Calculated properties

r2SCAN predicts that GeSe2 (P-3m1, trigonal) has a N(E) within ~0.2 eV of EF of 0.171 states/eV per atom and an average band velocity magnitude at EF of 3.037 10⁵ m/s. PBE predicts that CMg2Mn6N (P4/mmm, tetragonal) has a N(E) within ~0.2 eV of EF of 0.982 states/eV per atom, an electron spin polarization in an energy window around EF of -30.35 % and a highest spin moment of any atom of 1.812 μB. PET-OMAD-S (machine-learned potential) gives CHfMo2N3Ti (P3m1, trigonal) (uniaxial strain ε = +1.2% along [1-100]) a mean atomic volume of 10 Å³/atom. LDA gives tetragonal BaTiO3 (P4mm) (+1.5% biaxial strain in the (001) plane, other dimensions held) an orientationally averaged electronic relative permittivity εr,∞ of 6.273, a directionally averaged long-wavelength refractive index of 2.505 and an optical anisotropy Δn (ne − no) of -0.139. When unstrained BaTiO3 (P4mm) is measured, the electronic permittivity is 5.76 (square of refractive index), the refractive index is 2.39 (single crystal, wavelength not explicitly stated) and the size of the birefringence is 0.056 (single crystal, at 546 nm, 298 K). revPBE predicts that A15 Nb3Sn (Pm-3n, cubic) (remark: doubtful: the average over energy may be far from the value at the Fermi level itself, and can even change the other way) has a N(E) within ~0.2 eV of EF of 1.483 states/eV per atom. HSE06 predicts that Li3TaSe2Te2 (Cc) (remark: doubtful: it includes the strain energy of another functional's geometry) has a total energy with respect to the Cmm2-ordered phase of 1.688 meV per atom. PBE predicts that Li2PdIn (F-43m) (+2.25% uniaxial strain along [111], other dimensions held) has a N(E) within ~0.2 eV of EF of 0.375 states/eV per atom and an average band velocity magnitude at EF of 8.784 10⁵ m/s. LDA predicts that VSnS2Se2 (P3m1) (-1.6% biaxial strain in the (0001) plane) has a N(E) within ~0.2 eV of EF of 0.329 states/eV per atom, an electron spin polarization in an energy window around EF of 75.76 % and a highest spin moment of any atom of 1.352 μB. PET-OMAD-S+D3(BJ) (machine-learned potential) predicts that ZrI4 (P2/c) (-1.2% uniaxial strain along [100]) has a strain energy Es of 0.423 meV per atom and an axial stress under uniaxial loading (tensile positive) of -0.323 GPa. PBEsol predicts that In (P6_3/mmc, hexagonal) (remark: doubtful) has an average band velocity magnitude at EF of 13.07 10⁵ m/s. PBEsol predicts that FeMgO8Ti4 (F-43m, cubic) (remark: doubtful) has an enthalpy of formation of -2.7 eV atom⁻¹. PBE predicts that delta-MoN (P6_3mc, hexagonal) (biaxially strained by -1.5% in the (0001) plane) has an ε⊥ (normal to the (0001) plane) of 0.898 %. LDA gives La2NiZnS6 (R-3) an electronic DOS g(EF) of 0.457 states/eV per atom. LDA predicts that CoCu2 (Fm-3m, cubic) has a magnetization M of 0.5 μB/atom. LAK gives GaLiMg2 (Fm-3m, cubic) a N(E) within ~0.2 eV of EF of 0.238 states/eV per atom and an average band velocity magnitude at EF of 6.820 10⁵ m/s. BLYP predicts that BaFe2O6Zr (P4/mmm, tetragonal) has a magnetization M of 0.5 μB/atom.